First-principles data

## InVF3 [C2/m]
r²SCAN+U+rVV10 results
shortest V–F bond length: 2.01 Å
shortest In–F bond length: 2.19 Å

## Cs2RuO4 [Pnma]
r2SCAN results
shortest Ru–O bond length: 1.76 Å
shortest Cs–O bond length: 3.02 Å

## tetragonal Cr5Si3 [I4/mcm, #140]
r2SCAN results
closest Cr–Cr contact distance: 2.32 Å
closest Si–Si contact distance: 2.32 Å
shortest Cr–Si bond length: 2.43 Å

## tetragonal VNi2Al5 [I4/mmm, #139]
r2SCAN results
shortest Ni–Al bond length: 2.41 Å
shortest V–Al bond length: 2.75 Å

## trigonal Ag25Bi3O18 [P-3, #147]
r2SCAN results
shortest Ag–O bond length: 2.08 Å
shortest Bi–O bond length: 2.15 Å

## C18H17ClO2S [P-1]
r²SCAN+rVV10 results
shortest C–H bond length: 1.08 Å
shortest C–O bond length: 1.35 Å
closest C–C contact distance: 1.37 Å
shortest O–S bond length: 1.50 Å
shortest C–Cl bond length: 1.74 Å

## Ni5SnO4(BO3)2 [Pnma]
r²SCAN+U results
shortest B–O bond length: 1.37 Å
shortest Ni–O bond length: 1.96 Å
shortest Sn–O bond length: 2.01 Å

## orthorhombic TaMnCo [Imma, #74]
r2SCAN results
shortest Mn–Co bond length: 2.41 Å
shortest Ta–Co bond length: 2.77 Å

## tetragonal YAgAu [P4/nmm, #129]
r2SCAN results
closest Ag–Ag contact distance: 2.97 Å
shortest Y–Au bond length: 2.97 Å

## NbW3Mo8 [Cmmm]
r2SCAN results
closest Mo–Mo contact distance: 2.72 Å
shortest W–Mo bond length: 2.72 Å
shortest Nb–Mo bond length: 2.75 Å

## triclinic La3RuSn [P-1, #2]
r2SCAN results
shortest La–Ru bond length: 2.53 Å
shortest Ru–Sn bond length: 2.89 Å

## orthorhombic La2Pd2Si [Immm, #71]
r2SCAN results
shortest Pd–Si bond length: 2.69 Å
shortest La–Pd bond length: 2.98 Å

## Pd8AgGe2 [Immm]
r2SCAN results
shortest Pd–Ge bond length: 2.55 Å
shortest Pd–Ag bond length: 2.71 Å

## orthorhombic YMgZr [Pmmn, #59]
r2SCAN results
closest Zr–Zr contact distance: 3.10 Å
closest Mg–Mg contact distance: 3.20 Å
shortest Y–Zr bond length: 3.26 Å

## HfZr2Mn9 [P3m1]
r2SCAN results
closest Mn–Mn contact distance: 2.52 Å
shortest Zr–Mn bond length: 2.96 Å
shortest Hf–Mn bond length: 2.97 Å

## HfNbMoIr [F-43m]
r2SCAN results
shortest Hf–Ir bond length: 2.80 Å
shortest Hf–Mo bond length: 2.80 Å
shortest Nb–Mo bond length: 2.80 Å

## tetragonal LaIrAl3 [I4mm, #107]
r2SCAN results
shortest Ir–Al bond length: 2.45 Å
shortest La–Al bond length: 3.21 Å

## monoclinic C13H10N4 [Cc, #9]
r²SCAN+rVV10 results
shortest C–H bond length: 1.08 Å
shortest C–N bond length: 1.16 Å
closest N–N contact distance: 1.31 Å
closest C–C contact distance: 1.38 Å

## SrIn2Se4 [I422]
r²SCAN+rVV10 results
shortest In–Se bond length: 2.60 Å
shortest Sr–Se bond length: 3.30 Å

## Li2CuRuF8 [Cmmm]
r2SCAN results
shortest Cu–F bond length: 1.85 Å
shortest Ru–F bond length: 1.87 Å
shortest Li–F bond length: 1.94 Å

## monoclinic vanadium(IV) selenide [C2/m, #12]
r²SCAN+rVV10 results
shortest V–Se bond length: 2.48 Å

## monoclinic CrRhCl6 [C2, #5]
r²SCAN+U+rVV10 results
shortest Rh–Cl bond length: 2.34 Å
shortest Cr–Cl bond length: 2.35 Å

## triclinic Fe9Ti7O24 [P1, #1]
r²SCAN+U results
shortest Ti–O bond length: 1.85 Å
shortest Fe–O bond length: 1.90 Å

## CsPu2F7 [Cmmm]
r²SCAN+U results
shortest Pu–F bond length: 2.29 Å
shortest Cs–F bond length: 3.22 Å

## trigonal NaLiGeF6 [P312, #149]
r2SCAN results
shortest Ge–F bond length: 1.80 Å
shortest Li–F bond length: 2.00 Å
shortest Na–F bond length: 2.31 Å

## YScAg2 [P4/mmm]
r2SCAN results
shortest Sc–Ag bond length: 3.05 Å
shortest Y–Ag bond length: 3.05 Å

## olivine-type lithium tetraiodozincate
r²SCAN+rVV10 results
shortest Zn–I bond length: 2.58 Å
shortest Li–I bond length: 2.92 Å

## tetragonal ScMnFe2C [P4/mmm, #123]
r2SCAN results
shortest Fe–C bond length: 1.99 Å
shortest Mn–C bond length: 2.01 Å
shortest Sc–Mn bond length: 2.82 Å

## monoclinic SnGeSe2 [P21/m, #11]
r²SCAN+rVV10 results
shortest Ge–Se bond length: 2.57 Å
shortest Sn–Se bond length: 2.74 Å

## tetragonal La2RhAu3Sn4 [P-4m2, #115]
r2SCAN results
shortest Au–Sn bond length: 2.65 Å
shortest Rh–Sn bond length: 2.68 Å
shortest La–Rh bond length: 3.47 Å

## orthorhombic La2IrCuGe4 [Amm2, #38]
r2SCAN results
shortest Cu–Ge bond length: 2.37 Å
shortest Ir–Ge bond length: 2.42 Å
shortest La–Ge bond length: 3.19 Å

## rhombohedral In2GaNpCl6 [R3, #146]
r²SCAN+U results
shortest Np–Cl bond length: 2.74 Å
shortest Ga–Cl bond length: 2.99 Å
shortest In–Cl bond length: 3.04 Å